Calculated properties

When the etch step (*O)3Si(OH) + HF(g) + H2O(g) → (*O)2SiF(OH) + *OH + H2O(g) (HF breaking the Si-O back bond, with H2O as the proton's relay) on hydroxylated α-cristobalite SiO2(101) with 4.9 single silanols per nm² (1.63 nm² cell) is calculated with ωB97M-V//r2SCAN+rVV10 (remark: r2SCAN+rVV10 missed its lab check on barriers; a better way to the gas may need less), the max_(i<j) (Ej − Ei) along the reaction path, including desorption is 1.21 eV.
When the initial uptake of tris(tert-butoxy)(hydroxy)silane with no inhibitor on clean Mo(110) surface versus an a-SiO2 surface with 4.1 OH groups per nm² (precursor at 10 Pa) is calculated with transition-state theory on optB88-vdW//r2SCAN+rVV10 (no better than guessing on published processes) (remark: r2SCAN+rVV10 missed its lab check on sticking probabilities; first steps on ideal surfaces, not a film's selectivity; one patch of a glass that a learned potential made; the limits are for a further step that takes 1 s or no time; the slab has a lower form; this approach missed its lab check on selectivity), the lower bound on log10 of the ratio of uptake rates, Mo(110) to SiO2, at 250 °C is 0.0, the lower bound on log10 of the ratio of uptake rates, Mo(110) to SiO2, at 350 °C is 2.9, the upper limit of log10(R_Mo(110)/R_SiO2) for uptake at 250 °C is 3.9 and the upper limit of log10(R_Mo(110)/R_SiO2) for uptake at 350 °C is 4.6.
When a Zn atom (bonded to 5 O at 1.98 to 2.35 Å) in amorphous In-Zn-O with In:Zn = 5:1 (defect-free, quenched sample 1) is calculated with LAK on r2SCAN geometries (remark: such values missed their lab check; a learned potential made the glass), the C_Q(⁶⁷Zn) is -16.5 MHz.
When the electron-induced loss of a singly charged chlorine cation from gas-phase MnCl(CO) leaving neutral Mn(CO) and 2 free electrons is calculated with PBE0-D3(BJ)//ωB97X-D3(BJ) (remark: not checked against measurements; a ligand is only loosely held, with no true bond), the 0 K thermochemical limit for the reaction is 17.45 eV.